DFT results

[rev-vdW-DF2//r2SCAN+rVV10] α-cristobalite SiO2(101) with single silanols (one OH per surface Si) at 4.9 per nm², reaction O-HfI3* + H2O → O-HfI2(OH)* + HI (co-reactant's ligand exchange; following O-H* + HfI4 → O-HfI3* + HI; the grafted Hf is bonded to one O and one OH of the surface), surface cell area 1.63 nm² (remark: r2SCAN+rVV10 missed its lab check on barriers): activation barrier (largest rise from a minimum to a saddle) = 0.97 eV, transition-state energy (relative to the separated reactants) = -0.06 eV, reverse barrier (largest rise from a minimum to a saddle) = 0.25 eV